Calculated properties

At the optB88-vdW//rev-vdW-DF2 level, an adlayer of NiCp on Al-terminated Ni2Al3(10-11) (1.93 nm² cell) (remark: not checked against measurements; lies above a mixture of thinner and denser layers in rev-vdW-DF2) shows an average formation energy per adsorbate at a coverage of 4.1 nm⁻², relative to bulk Ni and gas-phase CH4 and H2 of 4.36 eV. According to RPBE//rev-vdW-DF2, an amidinate adlayer of MeC(NMe)2 on CoSi2(110) terminated by both Co and Si (1.62 nm² cell, Me-amd: N,N'-dimethylacetamidinate) (remark: not checked against measurements) has a mean energy of formation per adspecies at a surface density of 0.6 nm⁻², relative to CH4(g), NH3(g) and H2(g) of 4.71 eV, a mean energy of formation per adspecies at a surface density of 1.2 nm⁻², relative to CH4(g), NH3(g) and H2(g) of 4.80 eV, a mean energy of formation per adspecies at a surface density of 1.9 nm⁻², relative to CH4(g), NH3(g) and H2(g) of 4.90 eV, a mean energy of formation per adspecies at a surface density of 2.5 nm⁻², relative to CH4(g), NH3(g) and H2(g) of 4.97 eV, a mean energy of formation per adspecies at a surface density of 3.1 nm⁻², relative to CH4(g), NH3(g) and H2(g) of 5.46 eV and a mean energy of formation per adspecies at a surface density of 3.7 nm⁻², relative to CH4(g), NH3(g) and H2(g) of 5.93 eV.